Simulation summary

Task: estimate the SCAN result for Heusler Co₂MnSi.
Answer: electronic DOS in a window of about ±0.2 eV centered on the Fermi energy 0.282 states/eV per atom, average electron speed at the Fermi level 5.570 10⁵ m/s, DOS spin polarization near E_F 99.26 % and maximum local spin moment 3.132 Bohr magnetons
Measurements on Co2MnSi (Fm-3m) find an ordered moment of 3.57 μB (Heusler, for Mn).

Task: estimate the PBEsol result for tantalum monosulfide (TaS) (P6₃/mmc, No. 194).
Answer: electronic DOS in a window of about ±0.2 eV centered on the Fermi energy 0.596 states/eV per atom and average electron speed at the Fermi level 6.191 10⁵ m/s

Q: What does r2SCAN give for ordered GaAs₀.₂₅Sb₀.₇₅ (P4̄m2, No. 115)?
A: The G_VRH is 36.98 GPa, the Hill Young's modulus E_H is 91.45 GPa, the stiffness matrix element C11 is 114.3 GPa, the stiffness matrix element C12 is 19.14 GPa and the stiffness matrix element C13 is 40.36 GPa.

Q: What does r2SCAN give for chalcopyrite copper gallium telluride (I4̄2d, No. 122) (+1% strain applied along the [100] axis)?
A: The elastic strain energy is 0.420 meV per atom and the applied uniaxial stress (σ > 0 for tension) is 0.499 GPa.